With HSE06 hybrid DFT, we obtain for Gd3Al5O12 garnet (at the lattice parameters of Gd3Ga5O12) a net spin moment of 1.05 μB per atom.
With PET-OMat-S (machine-learned potential), we obtain for rhombohedral MoZr6 [R-3] a stiffness matrix element C44 of 6.91 GPa, a VRH Poisson's ratio of 0.442, a polycrystalline longitudinal sound velocity of 3.835 km/s, a polycrystalline transverse sound velocity of 1.235 km/s and a Debye temperature (elastic) of 149.6 K.
Calculations on tetragonal Au2BiCu [P4/mmm] with MS0 yield a near-Fermi-level density of states (DOS, window half-width ≈ 0.2 eV) of 0.287 states/eV per atom and an average electron speed at the Fermi level of 8.716 10⁵ m/s.
Calculations on tetragonal CuLiO4Sr2 [P4/mmm] with PBEsol+DMFT yield a maximum long-time d-shell magnetic moment in the paramagnetic phase of 0.014 μB and a largest instantaneous d-shell magnetic moment of 0.803 μB.
Calculations on URhGa5 [P4/mmm] with DFT (PBEsol) yield a lowest zone-centre optic mode frequency (negative when imaginary) of 101.8 cm-1.
With r2SCAN meta-GGA, we obtain for tetragonal Fe3RuTi4 [I4/mmm] (under 8 GPa pressure) a mean atomic volume of 12.7 Å3/atom.
With HISS, we obtain for hexagonal Cu3Nb4 [P6/mmm] (remark: without LO-TO splitting) a maximum zone-center phonon frequency (no LO-TO splitting) of 283 cm-1.
With rVV10, we obtain for orthorhombic Hf3OSi [Cmcm] a calculated band gap Eg of 0.00 eV.
With HSE06 hybrid DFT, we obtain for tetragonal FePt9W2 [P4/mmm] a near-Fermi-level density of states (DOS, window half-width ≈ 0.4 eV) of 0.534 states/eV per atom, a spin polarization P close to the Fermi level of -71.30 % and a maximum spin magnetic moment on a single atom of 3.707 μB.
With PET-OMAD-S (machine-learned potential), we obtain for cubic ordered Hf3Sn0.5Si0.5 [Pm-3] a polycrystalline longitudinal sound velocity of 3.740 km/s, a polycrystalline transverse sound velocity of 1.936 km/s and a Debye temperature (elastic) of 237.6 K.
With SOGGA, we obtain for orthorhombic Ce2Cu2O2STe [Imma] a net spin moment of 0.25 μB per atom.
With DFT (PBEsol), we obtain for rhombohedral Co9CuTaW [R3m] a near-Fermi-level density of states (DOS, window half-width ≈ 0.4 eV) of 1.074 states/eV per atom, a spin polarization P close to the Fermi level of -44.50 %, a shear modulus (VRH average) of 110.3 GPa, an E_VRH of 289.4 GPa, a stiffness matrix element C11 of 418.6 GPa and a stiffness matrix element C12 of 197.1 GPa.
Calculations on trigonal GaIn5P3Sb3 [P3m1] (under uniaxial strain of -1.2% in the [0001] direction) with DFT (PBEsol) yield a mean atomic volume of 28.7 Å3/atom.
Calculations on Lu2CCl2 [R-3m] (-2% uniaxial strain along [1-100]) with r2SCAN+D3(BJ) yield a mean ε_trans of 0.404 %.
With HSE12, we obtain for rhombohedral HfPtSe6Sn [R3] (under 4 GPa pressure) a calculated minimum direct band gap of 1.866 eV.
Calculations on monoclinic MoSe8Ti2Zr [C2/m] with r2SCAN+rVV10 yield a min. Se–1NN distance of 2.541 angstrom and a longest center-to-vertex distance in the Se coordination polyhedron of 2.660 angstrom.
With HSE06+D3, we obtain for CdI2-type hafnium disulfide (under uniaxial strain of -1% in the [0001] direction) a calculated band gap Eg of 1.93 eV. In the lab, unstrained HfS2 (P-3m1) shows a band gap of 1.96 eV.
With r2SCAN meta-GGA, we obtain for hexagonal BaGe3O4 [P-62c] ((10-10) biaxial strain, ε = +2.4%) a unit-cell edge length c of 5.840 angstrom, a ρ of 5.012 g/cc, an average distance from each atom to its closest neighbor of 2.027 angstrom, a min. Ba–1NN distance of 2.755 angstrom, a longest center-to-vertex distance in the Ba coordination polyhedron of 2.920 angstrom and a lattice strain perpendicular to the (10-10) planes of -2.522 %.
With HSE06+D3, we obtain for triclinic C3H3N7S3 [P-1] a mean atomic volume of 14.3 Å3/atom.
Calculations on trigonal I7Nb3Te [P3m1] with DFT-LDA yield an effective mass of electrons of 0.79 m₀.
With rVV10, we obtain for Sc2BiSbSe6 [Cm] a mean atomic volume of 26.8 Å3/atom.
With r2SCAN meta-GGA, we obtain for monoclinic ordered Mo0.5W0.5Pt2Si3 [Pm] ((001) biaxial strain, ε = -1%) a longest center-to-vertex distance in the Mo coordination polyhedron of 2.958 angstrom and a lattice strain perpendicular to the (001) planes of 0.769 %.
Calculations on infinite-layer LaNiO2 (under uniaxial strain of +1.6% in the [001] direction) with r2SCAN meta-GGA yield a near-Fermi-level density of states (DOS, window half-width ≈ 0.2 eV) of 0.125 states/eV per atom, a spin polarization P close to the Fermi level of 63.66 %, a maximum spin magnetic moment on a single atom of 0.928 μB, an E(ε) − E(0) of 2.348 meV per atom and a uniaxial tensile stress (negative in compression) of 3.415 GPa.
With HSE06 hybrid DFT, we obtain for tetragonal Cu2GeSb2 [I-42d] (remark: doubtful: it includes the strain energy of another functional's geometry) a formation energy from the elements of 0.18 eV per atom.